First-principles data

At the PET-OMat-S (machine-learned potential) level, FeZn₁₃ (space group C2/m) (+4.5% shear deformation between [100] and [010]) shows a strain energy of 4.253 meV per atom and a shearing stress of 2.087 GPa.

According to WC, TiNiSi₄ (space group R3̄m) (remark: doubtful: it includes the strain energy of another functional's geometry) has a formation energy per atom of -0.4 eV per atom.

According to vdW-DF-C09, Cu₃Se₂ (space group Cmm2) has a computed bandgap energy of 0.0 eV.

At the PW91 level, AuMnC₂O₆ (space group R3̄) shows a mean atomic volume of 11 Å^3/atom.

At the PBEsol level, Cs₄InVP₄ (space group I222) (remark: doubtful: it includes the strain energy of another functional's geometry) shows a formation energy per atom of -0.4 eV per atom.

At the optB88-vdW level, Pt5SSe6Te3 (space group P3m1) shows an average DOS within approximately ±0.4 eV of the Fermi level of 0.345 states/eV per atom.

According to GW (G₀W₀@PBE), TlVC₂ (space group R3m) has a computed bandgap energy of 0.7 eV.

According to MACE-MPA-0 (machine-learned potential), GaB₂N₂P (space group P3m1) has a lowest zone-center optical phonon frequency (negative if imaginary) of 147.2 cm^-1.

At the MACE-MPA-0 (machine-learned potential) level, TaSbSe₅ (space group I4mm) shows a mean atomic volume of 47 Å^3/atom.

According to Stillinger-Weber (force field), ordered HgS₀.₅Se₀.₅ (space group P3m1) has a bulk modulus of 59 GPa.

According to PET-OMAD-S (machine-learned potential), TiPtPd₂Si₄ (space group Pm) has a lowest zone-center optical phonon frequency (negative if imaginary) of 93.72 cm^-1.

According to PBE, TiWNi₂Si₄ (space group P2/m) has a mean atomic volume of 13 Å^3/atom.

According to HSE06@PBE, CdZnSnO₄ (space group Pmma) has a computed bandgap energy of 2.0 eV.

At the r2SCAN level, ordered Sn₀.₅Ge₀.₅ (space group I4̄m2) (+2% strain along [110], no Poisson relaxation) shows a DOS(E_F) of 0.420 states/eV per atom, a mean magnitude of the group velocity on the Fermi surface of 13.08 10⁵ m/s, a strain energy of 3.781 meV per atom and an axial stress under uniaxial loading (tensile positive) of 2.594 GPa.

At the AM05 level, Fe₃Co₄Pt (space group Cmmm) (+2.4% strain along [001], no Poisson relaxation) shows a total magnetic moment per atom of 1.9 Bohr magnetons per atom.

At the PBE+D3(BJ) level, ReMo₃S₈ (space group Imm2) shows a formation energy per atom of -0.9 eV per atom.